{"compound": "F8S (21-31) surface", "space_group": "R-3, no. 148", "method": "r²SCAN+rVV10", "surface energy σ [J/m2]": 0.09}
{"compound": "SSc3Se (001) surface", "space_group": "P4/nmm, no. 129", "method": "r²SCAN+D4", "surface energy σ [J/m2]": 0.31}
{"compound": "CHf2Mg2 (0001) surface", "space_group": "P-3m1, no. 164", "method": "DFT-r2SCAN", "surface energy σ [J/m2]": 0.92}
{"compound": "PbAl2S3", "space_group": "P-3m1", "system": "(0001) surface", "method": "DFT-r2SCAN", "surface energy σ [J/m2]": 0.03}